| crystal | symmetry | method | remark | formation energy per atom [eV/atom] |
|---|---|---|---|---|
| Ge2S3 | C2/m | rVV10 | doubtful: it relaxed to a cell whose proportions differ from the given one's by over 8% | -0.33 |
| BaAs2N | C2/m | PBEsol | - | -0.28 |
| Ta2TiB6 | P6/mmm | PBEsol | - | -0.89 |
| Na2TlBiI3Br3 | P1 | PBEsol | - | -1.08 |